First-principles data

[r2SCAN-D4//ωB97X-D3(BJ)] gaseous Ta(NEtMe), name: (ethylmethylamido)tantalum (remark: not checked against measurements; a ground state's spin is unsure): adiabatic ionization energy (the cation is rearranged) = 6.25 eV
[PBE0-D3(BJ)/SMD//B3LYP-D4] H₃PO₄-mediated Ge–Te bond scission in the GeTe model cluster GeH₂(OH)-TeGeH₃ in water, 3 additional explicit water molecules, 1 M etchant, direct pathway without adduct formation (remark: this method missed its lab check): Gibbs energy of the reactant complex relative to the separated reactants (25 °C) = 6.9 kJ/mol, Gibbs energy of the product complex relative to the separated reactants (25 °C) = 52.9 kJ/mol